Calculated properties

We ran DFT-r2SCAN on Ca3Ag3PSb2 (P-6) and found that its volume is 23.1 Å³/atom.

When a neutral Si-site vacancy (V_Si) in C2 Pb1 Si1 (P-4m2) (32-atom supercell, referenced to the pure elements) is calculated with DFT-r2SCAN (remark: doubtful: it includes the strain energy of another functional's geometry), the E_f is 6.99 eV.